Simulation summary

Compound & Space group & Case & Method & Remark & D(E) averaged from about 0.2 eV below to about 0.2 eV above E$_{F}$ [states/eV per atom] & Total energy per atom referenced to zero strain [meV per atom] & Mean biaxial stress (tension positive) [GPa] \\
\hline
VHf$_{2}$CN$_{2}$ & Immm & (001) biaxial strain, ε$_{∥}$ = +2.4%, ε$_{⊥}$ = 0 & DFT (PBE) & doubtful & 0.500 & 24.74 & 14.23 \\